First-principles data

- CH$_{2}$CH(CH$_{2}$)O/Mo(111): rev-vdW-DF2 total net Bader charge summed over the adsorbate atoms -1.33 e, ΔΦ upon adsorption (1 adsorbate per 1.2 nm²) -0.07 eV, upper end of the adsorbate's harmonic vibrational spectrum 2875 cm⁻¹
- Ni(iPr-dad) adsorbed on Al/Ni-terminated NiAl(110), iPr-dad: 1,4-diisopropyl-1,4-diazabutadiene: rev-vdW-DF2 total net Bader charge summed over the adsorbate atoms -0.19 e, ΔΦ upon adsorption (1 adsorbate per 1.64 nm²) -0.91 eV, upper end of the adsorbate's harmonic vibrational spectrum 3056 cm⁻¹
- NH3 adsorbed on bare Co(0001), coverage 1.19 per nm², intact: r2SCAN+rVV10 q$_{ads}$ (Bader, net) 0.10 e, adsorbate-induced work function change -1.10 eV, size of the Hirshfeld-partitioned spin moment on the adsorbed species 0.03 Bohr magnetons
- HfCp(NMe2)3 adsorbed on amorphous SiO2 with 4.1 OH per nm², coverage 0.69 per nm², intact: r2SCAN+rVV10 (remark: one small patch, and a learned potential made the glass; the surface is metastable, as it has a lower form; at best metastable, as a reacted form is lower in r2SCAN+rVV10) q$_{ads}$ (Bader, net) 0.19 e, change in vacuum level on adsorption -0.83 eV
- SiH3Cl adsorbed on Si-terminated NiSi2(111) precovered with 2.6 dmap per nm², 1.54 nm² cell, dmap: 1-dimethylamino-2-propoxide: rev-vdW-DF2 (remark: an adsorbed state may be short-lived) total net Bader charge summed over the adsorbate atoms -0.07 e, change in work function due to adsorption 0.25 eV, upper end of the adsorbate's harmonic vibrational spectrum 2227 cm⁻¹
- Me-amd adsorbed on Al-terminated θ-CuAl2(001) precovered with 10.9 Al per nm², 1.46 nm² cell, Me-amd: N,N'-dimethylacetamidinate: rev-vdW-DF2 total net Bader charge summed over the adsorbate atoms -0.94 e, change in work function due to adsorption -0.89 eV, upper end of the adsorbate's harmonic vibrational spectrum 3068 cm⁻¹
- CH$_{3}$CH(CH$_{3}$)N/Cu(111): rev-vdW-DF2 total net Bader charge summed over the adsorbate atoms -0.66 e, ΔΦ upon adsorption (1 adsorbate per 0.9 nm²) -0.48 eV, upper end of the adsorbate's harmonic vibrational spectrum 3009 cm⁻¹
- BuSH adsorbed on Si(100)-(2×1), with one OH and one H on each dimer, and every OH on the same side of the row, 0.85 intact molecules per nm²: r2SCAN+rVV10 q$_{ads}$ (Bader, net) 0.05 e, change in vacuum level on adsorption 0.03 eV
- CH$_{2}$ICH/Ru(0001): rev-vdW-DF2 (remark: some starts fell apart, so it may be short-lived) total net Bader charge summed over the adsorbate atoms -0.33 e, ΔΦ upon adsorption (1 adsorbate per 1.02 nm²) -0.83 eV, upper end of the adsorbate's harmonic vibrational spectrum 3012 cm⁻¹
- SiF4 adsorbed on amorphous Al2O3 with 7.2 OH per nm², coverage 0.90 per nm², intact: r2SCAN+rVV10 (remark: one small patch, and a learned potential made the glass; the surface is metastable, as it has a lower form; a bond of the surface opens) q$_{ads}$ (Bader, net) -0.09 e, change in vacuum level on adsorption 0.39 eV
- CH$_{2}$CHCH/t-WSi$_{2}$(112) (Si-terminated): rev-vdW-DF2 total net Bader charge summed over the adsorbate atoms -1.42 e, ΔΦ upon adsorption (1 adsorbate per 1.24 nm²) -0.37 eV, upper end of the adsorbate's harmonic vibrational spectrum 3027 cm⁻¹
- Rh(211) with adsorbed cyclo-CCCH$_{2}$CHCHCCH$_{2}$CH: rev-vdW-DF2 total net Bader charge summed over the adsorbate atoms -0.63 e, ΔΦ upon adsorption (1 adsorbate per 1.07 nm²) -0.69 eV, upper end of the adsorbate's harmonic vibrational spectrum 2973 cm⁻¹
- RuF on Al-terminated RuAl(100): rev-vdW-DF2 (remark: some starts fell apart, so it may be short-lived) total net Bader charge summed over the adsorbate atoms -2.23 e, ΔΦ upon adsorption (1 adsorbate per 1.07 nm²) 1.43 eV, upper end of the adsorbate's harmonic vibrational spectrum 575 cm⁻¹
- SiIOCH(CH2N(CH3)2)(CH3) adsorbed on Ni-terminated δ-Ni2Si(100) (axes b < a < c): rev-vdW-DF2 total net Bader charge summed over the adsorbate atoms 0.31 e, ΔΦ upon adsorption (1 adsorbate per 1.05 nm²) -0.99 eV, upper end of the adsorbate's harmonic vibrational spectrum 3046 cm⁻¹
- CHCH(O)CHC/Ir(111): rev-vdW-DF2 total net Bader charge summed over the adsorbate atoms -0.88 e, ΔΦ upon adsorption (1 adsorbate per 1.03 nm²) -0.56 eV, upper end of the adsorbate's harmonic vibrational spectrum 3061 cm⁻¹
- SiF2CH3 adsorbed on Si-terminated hexagonal MoSi2(10-11): rev-vdW-DF2 (remark: some starts fell apart, so it may be short-lived) total net Bader charge summed over the adsorbate atoms 0.05 e, ΔΦ upon adsorption (1 adsorbate per 1.07 nm²) -0.05 eV, upper end of the adsorbate's harmonic vibrational spectrum 3032 cm⁻¹
- SiMe3(OMe) adsorbed on bare anatase TiO2(101), coverage 0.86 per nm², intact: r2SCAN+rVV10 q$_{ads}$ (Bader, net) 0.07 e, change in vacuum level on adsorption -0.95 eV
- adsorbed NO on unpassivated Ge(100) with a p(2×2) buckled-dimer reconstruction, 0.78 intact molecules per nm²: r2SCAN+rVV10 q$_{ads}$ (Bader, net) -0.34 e, change in vacuum level on adsorption 0.08 eV, size of the Hirshfeld-partitioned spin moment on the adsorbed species 0.97 Bohr magnetons
- SiCl4 adsorbed on bare β-Mo2N(001), coverage 0.69 per nm², intact: r2SCAN+rVV10 (remark: partly dissociated, with a bond stretched by over 18%; the surface is metastable, as it has a lower form; at best metastable, as a reacted form is lower in r2SCAN+rVV10) q$_{ads}$ (Bader, net) -1.13 e, adsorbate-induced work function change 0.74 eV
- SiMe3(NMe2) adsorbed on bare C54-TiSi2(001), 0.64 intact molecules per nm²: r2SCAN+rVV10 (remark: the thin slab distorts; the surface is metastable, as it has a lower form; a bond of the surface opens) q$_{ads}$ (Bader, net) -0.07 e, adsorbate-induced work function change -0.57 eV
- Mo(CO)6 adsorbed on bare NiSi(010), in the setting Pnma, whose b is the shortest axis, coverage 0.89 per nm², intact: r2SCAN+rVV10 (remark: the thin slab distorts; the surface is metastable, as it has a lower form; at best metastable, as a reacted form is lower in r2SCAN+rVV10; a bond of the surface opens) q$_{ads}$ (Bader, net) -2.38 e, adsorbate-induced work function change 0.17 eV
- ZrCp(NMe2)3 adsorbed on Si0.5Ge0.5(100)-(2×1), with one Cl on each dimer atom, 0.82 intact molecules per nm²: r2SCAN+rVV10 (remark: the gap nearly closes, so it's sensitive to the cell and method; one random arrangement of the alloy) q$_{ads}$ (Bader, net) 0.09 e, change in vacuum level on adsorption -0.34 eV
- H/CoSi$_{2}$(111) (adatom, Si-terminated surface, preadsorbed CO at 3.6 nm⁻²), 1.12 nm² surface supercell: rev-vdW-DF2 total net Bader charge summed over the adsorbate atoms -0.60 e, change in work function due to adsorption 0.05 eV, upper end of the adsorbate's harmonic vibrational spectrum 2034 cm⁻¹
- SiH$_{4}$–graphene adsorption complex (freestanding sheet), 0.77 intact molecules per nm²: r2SCAN+rVV10 q$_{ads}$ (Bader, net) 0.00 e, adsorbate-induced work function change 0.04 eV